Computed values

Calculations on SnPt3S8 in C2/m, No. 12 (ε_biax = +2.4% in the (100) plane, all other strains zero) with r2SCAN+rVV10 yield an average nearest-neighbor distance of 2.428 Å, a d_min(Pt–first shell) of 2.408 Å and a distance from Pt to its farthest first-shell neighbor of 2.422 Å. With DFT-PBEsol, we obtain for ScFe6Ge4 in R-3m, No. 166 (120° spin structure) an average nearest-neighbor distance of 2.443 Å. Calculations on CaMg2AgSi in I4mm, No. 107 (fixed BaMg2AgSi cell) with DFT-PBEsol yield an average nearest-neighbor distance of 2.799 Å and an average distance from the Ca site to its 16 nearest neighbors of 3.589 Å. Calculations on V3ZrS8 in R-3m, No. 166 (fixed Hf3ZrS8 cell) with r2SCAN+D3(BJ) yield an average nearest-neighbor distance of 2.454 Å and an average distance from the V site to its 6 nearest neighbors of 2.445 Å.